DFT-LDA predicts that ZrTi3V2N6 (Pmm2) has a formation energy per atom of -2.10 eV per atom. r²SCAN predicts that Cs2SnBr3I3 (R3m) (+1% biaxial strain in the (11-20) plane) has a volume of 42.7 Å³/atom.